First-principles data

* otherwise Cl-terminated Si(001)-(2×1), reaction Si2H6(g) → Si2H5* + H* (dissociative adsorption) at the two atoms of one dimer (bare Si and bare Si), 2.36 nm² cell: r2SCAN+rVV10 (remark: not checked against measurements) pre-reaction adsorption energy, negative when bound -0.70 eV, reaction energy from separated reactants to product -2.47 eV
* amorphous SiO2 with 2.1 OSiMe3 and 2.1 OH per nm², etch step (*O)3Si(OH) + HF(g) → (*O)2SiF(OH) + *OH (HF breaking the Si-O back bond), at the Si that starts bonded to O at 1.60, O at 1.61, O at 1.62 and O at 1.65 Å, whose 1.60 Å bond breaks, 1.45 nm² cell: RPBE//r2SCAN+rVV10 (remark: not checked against measurements; one patch of a glass that a learned potential made; one site of one small amorphous model) initial-state adsorption energy Ead (negative for binding) -0.18 eV, product energy relative to the separated reactants 1.01 eV, reaction energy E_rxn of product formation at the best site located, referenced to infinitely separated reactants -0.50 eV
* GaN (10-10) surface, otherwise clean, reaction NH3(g) + H* → NH2* + H2(g) (exchange with a surface group; the molecule's H atom bonds to the surface group's H atom, and the rest of the molecule stays on the surface) at a surface Ga atom, 1.32 nm² cell: HSE06-D3(BJ)//r2SCAN+rVV10 (remark: not checked against measurements) pre-reaction adsorption energy, negative when bound -1.72 eV, overall reaction energy, from separated reactants to separated products -0.14 eV, energy of the adsorbed products relative to the separated reactants, before desorption -0.32 eV, product desorption energy 0.18 eV
* surface-fluorinated α-Al2O3(0001), 10.2 F nm⁻², ligand transfer F* + SiCl2(CH3)2 → Cl* + SiFCl(CH3)2, which hands Cl to a top Al atom (originally bonded to 2 O and 2 F), 1.37 nm² cell: ωB97M-V//r2SCAN+rVV10 (remark: not checked against measurements; the starting site has a lower form) binding energy of the reactant on the surface before reaction (negative if bound) -0.70 eV, net reaction energy including product desorption, relative to the separated reactants -0.28 eV, ΔE from separated reactants to adsorbed products, prior to desorption -0.79 eV, E_des of the gaseous product 0.50 eV